Computed values

| compound | symmetry | case | method | result |
|---|---|---|---|---|
| intermetallic GaCu<sub>2</sub>Ag | P4/mmm | - | HSE12s | density of states within about 0.2 eV of the Fermi level 0.226 states/eV per atom; mean Fermi velocity 13.59 10⁵ m/s; elastic constant C11 142.8 GPa; elastic constant C12 61.14 GPa; elastic constant C13 103.0 GPa; elastic constant C33 101.1 GPa |
| Au<sub>2</sub>KPO<sub>4</sub> | I-42m | - | BLYP | density of states within about 0.2 eV of the Fermi level 0.071 states/eV per atom |
| Ni3In | P63/mmc | +4.5% biaxial strain in the (0001) plane, other dimensions held | HSE06 | density of states within about 0.2 eV of the Fermi level 0.389 states/eV per atom; spin polarisation near the Fermi level -42.38 %; largest spin moment on one atom 0.708 μB |
| intermetallic Au<sub>2</sub>Pt<sub>7</sub> | P-31m | - | r2SCAN+SOC | density of states within about 0.2 eV of the Fermi level 1.166 states/eV per atom |
| Ti<sub>3</sub>NiS<sub>6</sub> (titanium nickel sulfide) | R-3 | +1.5% uniaxial strain along [1-100] | PBEsol | density of states within about 0.2 eV of the Fermi level 0.364 states/eV per atom; energy relative to the unstrained cell 1.601 meV/atom; uniaxial stress, positive in tension 2.280 GPa |
| BaPbRuGe<sub>2</sub> (barium lead ruthenium germanide) | I4mm | - | LDA (VWN) | density of states within about 0.2 eV of the Fermi level 0.679 states/eV per atom |
| intermetallic Pd<sub>4</sub>Ag<sub>2</sub>Au | Immm | - | HSE06 | density of states within about 0.2 eV of the Fermi level 0.391 states/eV per atom |
| intermetallic V<sub>3</sub>In<sub>2</sub> | R-3m | at 2 GPa | AM05 | density of states within about 0.2 eV of the Fermi level 0.887 states/eV per atom |